Simulation summary

the CCHCHCHCHCH ring adsorbed on Ir(211) was studied in rev-vdW-DF2, where its shortest adsorbate-to-substrate C–Ir bond distance equals 2.01 angstrom and its longest carbon-carbon bond length in the adsorbate equals 1.47 angstrom.